Simulation summary

* the reaction Hf(CH2)(CH3)Cp2* → Hf(CH3)Cp2* + CH2* on Si-terminated HfSi(210) (axes b < c < a): r2SCAN+rVV10//rev-vdW-DF2 (remark: this method puts whole depositions too far uphill) reaction energy for separately adsorbed reactants and products -0.04 eV
* otherwise clean GaSb(110), reaction AsH2* + H* → AsH* + H2(g) (elimination from an adsorbed fragment; the group's H leaves with the other site's H) at two bonded surface atoms (Ga-AsH2 and Sb-H), 1.58 nm² cell: HSE06-D3(BJ)//r2SCAN+rVV10 (remark: not checked against measurements) overall reaction energy to separated products, best site found 0.35 eV
* CH₂CH* → CH₂* + CH* on Si/Ti-terminated Ti₅Si₃(0001): optB88-vdW//rev-vdW-DF2 (remark: not checked against measurements; the program warned about an electronic state) reaction energy for separately adsorbed reactants and products -0.46 eV
* cyclo[CCH(O)CH₂CH₂CHCHCH₂CH₂]_ad + O_ad → cyclo[CCH(O)CH₂CH₂CCHCH₂CH₂]_ad + OH_ad on the (100) surface of Ir: r2SCAN+rVV10//rev-vdW-DF2 (remark: not checked against measurements) reaction energy for separately adsorbed reactants and products -0.65 eV